DFT results

[DD-r2SCAN] Si, substitutional Mo atom (Mo_Si), net spin moment: 2 μB for charge 0, 1 μB for charge -1 (remark: such values missed their lab check): 0 K emission peak width (FWHM) for capture of a VBM hole by the -1 charge state = 0.11 eV
[r2SCAN ΔSCF on r2SCAN+rVV10 geometries] clean NiSi(010) surface (indexed in Pnma with b as the shortest axis), C atom (bonded to H and 2 C; one of 4 alike) of intact adsorbed benzotriazole, surface coverage 0.89 nm⁻² (remark: its lab check passed, but had no case like this; the thin slab distorts; the surface is metastable, as it has a lower form): C 1s core-level binding energy relative to EF (calibrated against one experimental peak) = 284.51 eV
[RPBE on rescaled rev-vdW-DF2 geometries] Rh(110) with one Rh atom 1.2 Å below the surface replaced by Sn (remark: the same calculation in rev-vdW-DF2 missed its lab check on pure metals; reference state: run without spin, though it may be magnetic): impurity segregation energy, E(this site) − E(same site type 5.2 Å deep) = -0.59 eV
[RPBE//rev-vdW-DF2] reaction Mo(CH3C(CH2)(CH3)N)((CH3)3CN)* → Mo((CH3)3CN)* + CH3C(CH2)(CH3)N* on Si-terminated Mo3Si(110): barrier height from the adsorbed reactant to the transition state = 0.92 eV
[harmonic transition-state theory on r2SCAN+rVV10//rev-vdW-DF2] AlH2I(a) → AlH2(a) + I(a) on the Cu(111) facet (remark: the same calculation in rev-vdW-DF2 missed its lab check on barriers): base-10 logarithm of the forward reaction rate constant in s⁻¹ at 200 °C = 12.4, base-10 logarithm of the forward reaction rate constant in s⁻¹ at 300 °C = 12.4, base-10 logarithm of the forward reaction rate constant in s⁻¹ at 400 °C = 12.5, base-10 logarithm of the per-site reverse rate constant in s⁻¹ at 300 °C and unit coverages = 12.2, reactive sticking coefficient at 300 °C (log10) = 0.0
[r2SCAN on HSE06 geometries] sinoite (Si2N2O), nitrogen–silicon divacancy (V_N–V_Si), charge 0, spin 1/2, about C1 symmetry, nucleus: O with 2 Si at 1.62 to 1.63 Å, 2.67 Å from the atom with the most spin (remark: in a test radical the isotropic part was over 25% off the all-electron value): a_iso(¹⁷O) = -6.87 MHz, A_dip(¹⁷O) (A∥ = A_iso + 2A_dip) = -7.43 MHz
[r2SCAN on r2SCAN+rVV10 geometries] hydroxylated (-111) surface of monoclinic HfO2 with 2.3 terminal and 2.3 bridging OH groups per nm², intact adsorbed PhSH, surface coverage 0.76 nm⁻²: adsorbate-induced vacuum level shift relative to the adsorbate-free surface = -0.20 eV
[RPBE at r2SCAN's lattice] alpha-Al2O3 in R-3c, vacancy–H complex (V_O–H_i), charge -1, C1 symmetry, local vibrational mode: the 3rd highest of 3: harmonic vibrational frequency = 969 cm-1
[RPBE//r2SCAN+rVV10] MgCl2(10-14), reaction Mg* + Cl* + HNMe2(g) → Mg(NMe2)* + HCl(g) at a top Mg atom (originally bonded to 5 Cl), simulation cell with a 1.56 nm² cross-section parallel to the surface (remark: not checked against measurements): reaction energy ΔE for taking up the ligand = 1.37 eV
[RPBE//r2SCAN+rVV10] fluorinated β-Ga2O3 (010) surface with an F coverage of 11.6 nm⁻², ligand transfer F* + BBr3 → Br* + BFBr2, which hands Br to a top Ga atom (originally bonded to 3 F and 2 O), simulation cell with a 1.37 nm² cross-section parallel to the surface (remark: not checked against measurements; the ligand ends on another atom; the surface is metastable, as it has a lower form): overall reaction energy, separated reactants to separated products = -0.94 eV
[PBE0-D3(BJ)] gaseous CH3C(CH2)OH: total dipole moment = 0.49 D, orbital energy of the HOMO, ε_HOMO = -6.62 eV, calculated HOMO–LUMO energy gap = 6.40 eV, E_ZPE = 223.0 kJ mol⁻¹, S°(298 K) = 287 J/(mol K)
[r2SCAN with HSE06 band edges] ordered In0.125Al0.875N in Cm, interstitial Si atom (Si_i), ordered alloy, Δμ_Si = -2.71 eV relative to the elemental phase (remark: a lower state may be missing; the guest may have taken a host atom's site; not converged with the cell's size; an unsure finite-size correction; not checked against measurements): defect formation energy of the +4 charge state for EF at the valence band edge = -1.42 eV, ΔHf (EF = E_VBM + Eg/2) = 7.64 eV
[optB88-vdW//ωB97M-V] the gas-phase reaction CH2ICHO → CH2CO + HI (remark: the same calculation in ωB97M-V missed its lab check on main-group barriers): enthalpy of activation at 298 K for a single step = 158.3 kJ mol⁻¹
[RPBE//r2SCAN+rVV10] LaF3(0001), ligand transfer F* + SiCl(CH3)3 → Cl* + SiF(CH3)3, which hands Cl to a top La atom (originally bonded to 9 F), simulation cell with a 1.33 nm² cross-section parallel to the surface (remark: not checked against measurements): adsorption energy of the reactant in the initial state, negative when bound = 0.33 eV, overall reaction energy, separated reactants to separated products = -0.29 eV, energy change from the separated reactants to the products as adsorbed, desorption not included = 1.02 eV
[r2SCAN+rVV10] 4-layer stack of BN in Ab Bc Ab Ba stacking, stacking notation starts at the bottom, capitals mark anions (remark: not checked against measurements): interlayer E_bind (per interface) = 21.19 meV/Å², electrostatic potential offset between vacuum plateaus (top minus bottom) = -4.3 mV, P_2D (out of plane, positive upward) = -0.038 pC/m
[harmonic transition-state theory on RPBE//rev-vdW-DF2] conversion of adsorbed TiI4 and adsorbed AlI3 into adsorbed AlI4 and adsorbed TiI3 on Al-terminated Al3Ti(110) (remark: a pose with a barely broken bond is lower; the program warned about an electronic state; close to its periodic image, so may depend on the cell's size; only an estimate, as no saddle converged; further bonds break past the saddle): base-10 logarithm of the per-site reverse rate constant in s⁻¹ at 300 °C and unit coverages = 4.0